Simulation summary

Crystal & Symmetry & System & Theory & Remark & Result \\
\hline
clean arsenic-terminated silicon (001) surface, 2×1 & - & reaction N (adatom) + As (top layer) → N (top layer) + As (adatom) (an adatom's exchange into the top layer), 2.36 nm² slab cell & HSE06-D3(BJ)//r2SCAN+rVV10 & not checked against measurements & activation barrier (from an intermediate) 0.71 eV; reverse barrier 1.47 eV \\
amorphous In-Ga-Zn oxide (In:Ga:Zn = 3:1:1) & - & O atom (bonded to 2 In and 1 Ga at 1.88 to 2.28 Å), defect-free, quenched sample 2 & DFT-r2SCAN & such values missed their lab check; a learned potential made the glass & quadrupole coupling C_Q of ¹⁷O 3.80 MHz; field-gradient asymmetry η 0.85 \\
α-Al₂O₃ & R3̄c, No. 167 & N–N defect pair (N_O–N_O), charge -1, spin 1/2, about C1 symmetry, nucleus: Al with 5 O at 1.86 to 2.01 Å and 1 N at 1.87 Å, 1.87 Å from the atom with the most spin & PBEsol on HSE06 geometries & the isotropic part lacks core polarization & isotropic ²⁷Al hyperfine coupling a -14.4 MHz; axial ²⁷Al hyperfine coupling b (A∥ = a + 2b) 1.11 MHz \\
cubic TiSrO₃ & - & Ta atom occupying a Ti lattice site (Ta_Ti) & r2SCAN with HSE06 band edges + a hydrogenic model with r2SCAN's band mass & spin-orbit coupling matters here, and is left out; less sure for a partly filled d or f shell; the host's gap is unsure; this method missed its lab check & transition level above valence band (+1/0) 3.33 eV; transition level below conduction band (+1/0) 0.00 eV \\
Ga₂O₃ in the amorphous phase & - & Ga atom (neighbours O at 1.90, 1.91 and 1.91 Å; H at 2.13 Å; nearest metal Ga at 2.96 Å; 1.97 Å from the defect) with the most spin in its sphere at an O vacancy holding one H (charge 0; as H on metal; the missing O was bonded to 3 Ga; nearest metals Ga at 1.8 Å, Ga at 2.0 Å, Ga at 2.2 Å, Ga at 3.2 Å and Ga at 3.3 Å) & DFT-r2SCAN & not checked against measurements; a learned potential made the glass; this method's Ga and In couplings were 30 to 70% too small in two measured radicals; the isotropic part lacks core polarization; this form is never the stable one in HSE06 & isotropic ⁶⁹Ga hyperfine coupling 4523 MHz; principal ⁶⁹Ga hyperfine value (smallest in size) 4452 MHz; principal ⁶⁹Ga hyperfine value (middle in size) 4452 MHz; principal ⁶⁹Ga hyperfine value (largest in size) 4665 MHz \\
gaseous GeMe2Et & - & name: ethyldimethylgermanium & ωB97X-D3(BJ) & - & shortest Ge-C distance (center to ligand) 1.965 Å; longest Ge-C distance (center to ligand) 1.970 Å; C-Ge-C angle 109 degrees \\
vapor-phase elimination of atomic Cl from GeHCl to give GeH & - & - & CCSD(T)//ωB97X-D3(BJ) & not checked against measurements & bond dissociation energy at 0 K 3.98 eV \\
the reaction CCHCH2CH(O)CHC* → CCHCH(O)CH2CC* + H* on W(110) & - & - & RPBE//rev-vdW-DF2 & not checked against measurements & reaction energy (each species adsorbed separately) -0.88 eV \\